1. reaction Ru(tmm)(CO)3* → Ru(CH2C(CH)CH2)(CO)3* + H* on Ru(0001) precovered with 3.8 NH per nm², 1.59 nm² cell, tmm: trimethylenemethane: rev-vdW-DF2 (remark: this method missed its lab check on clean surfaces' barriers) Ea,app (from the gas-phase reactant) -2.50 eV, TS energy shift, covered minus clean surface, gas-referenced 0.54 eV
2. MoOCl4* → MoCl4* + O* on Mo(110) already carrying 7.1 × 10¹⁴ CH3/cm², in-plane cell area 1.12 nm²: RPBE//rev-vdW-DF2 (remark: the barrier may be too high, as the path starts above the reactants' lowest state; the layer rearranges into a higher form than its reference, and a lower one may exist) Ea,app (from the gas-phase reactant) 0.88 eV, TS energy shift, covered minus clean surface, gas-referenced 4.64 eV